amorphous SiO2 with 4.1 F/nm², etch step (*O)3SiF + Cl2(g) → (*O)2SiClF + *OCl (Cl2 breaking the Si-O back bond), Si site with initial d(Si–F) = 1.56 Å and d(Si–O) = 1.61, 1.62, 1.63 Å, 1.45 nm² supercell | RPBE//r2SCAN+rVV10 (remark: not checked against measurements; one patch of a glass that a learned potential made; one site of one small amorphous model; the surface is metastable, as it has a lower form) | initial-state adsorption energy E_ads (negative values indicate binding) 0.38 eV | ΔE_rxn (separated reactants → product) 0.37 eV | reaction energy relative to the separated reactants, at the most favorable site found 0.31 eV